First-principles data

compound, space group, theory, density of states within about 0.2 eV of the Fermi level [states/eV per atom], spin polarisation near the Fermi level [%], largest spin moment on one atom [μB]
NaRhF6, R-3, LDA+U, 0.865, -99.93, 1.180